First-principles data

Calculations on rhombohedral SrFeF6 (R-3) with r2SCAN+rVV10 yield a spin polarisation in the vicinity of the Fermi level of 100 % and a largest on-site spin moment of 3.389 Bohr magnetons.